crystal; space group; system; method; maximum atomic displacement in the host lattice [Å]
ZrTi2AgN; P4/mmm; neutral nitrogen self-interstitial, 30-atom simulation cell; r2SCAN meta-GGA; 0.195
UAsS; P4/nmm; neutral H interstitial, 24-atom cell; GGA-PBEsol; 0.139